DFT results

Formula; Symmetry; Case; Method; Remark; Result
Ta4Al2CN; P-3m1; -; DFT-PBEsol; -; density of states N(E) averaged over approximately E_F ± 0.4 eV 0.311 states/eV per atom
V8 W1 (101) surface; I4/mmm; 5.7 Å film; r²SCAN+D3(BJ); -; work function φ 3.85 eV
NbPt8; I4/mmm; (001) surface, 3.9 Å film; DFT-HSE06; -; work function φ 5.43 eV
FePd2Ni5; I4/mmm; (100) surface, 9.1 Å film; HSE12s; -; "density of states N(E) averaged over approximately E_F ± 0.2 eV 0.239 states/eV per atom; near-E_F spin polarization -11.65 %; maximum spin magnetic moment on a single atom 3.448 Bohr magnetons"
monoclinic gadolinium oxide; -; As substitutional on O (site 3 of 5), 1 in 18; DFT-r2SCAN; -; "net spin magnetization integrated over the cell 85 Bohr magnetons; maximum spin magnetic moment on a single atom 6.785 Bohr magnetons"
A15 V3Au; Pm-3n; Hf substituting for V, 1 in 24; PBEsol+DMFT; -; "maximum PM-phase persistent d-shell moment 0.571 Bohr magnetons; largest instantaneous d-shell moment m_inst 1.997 Bohr magnetons"
Ag2 Ba1 Te2 (010) surface; Pnma; 6.9 Å film; DFT-HSE06; doubtful: it includes the strain energy of another functional's geometry; surface energy per unit area 0.43 J/m^2
Br6 K1 Rb5; Cm; -; PET-OMAD-S+D3(BJ) (machine-learned potential); -; bulk modulus B_0 17 GPa